Simulation summary

tetragonal SrAg$_{2}$Sb$_{2}$ (space group I4/mmm); r²SCAN+rVV10; density of states at the Fermi energy 0.43 per eV per atom
orthorhombic Sr$_{4}$AlGe$_{3}$ (space group Pmm2); DFT-r2SCAN; density of states at the Fermi energy 0.26 per eV per atom
tetragonal La$_{3}$Co$_{2}$(CN)$_{2}$N (space group I4/mmm); DFT-r2SCAN; density of states at the Fermi energy 0.27 per eV per atom
monoclinic Mg$_{17}$InAl$_{11}$ (space group Cm); DFT-r2SCAN; density of states at the Fermi energy 0.31 per eV per atom